Computed values

## wurtzite ZnO in P63mc
r²SCAN, averaged at 300 K results
average effective mass of holes: 1.87 m0
experimental value: hole mass 0.59 m_e (overall value)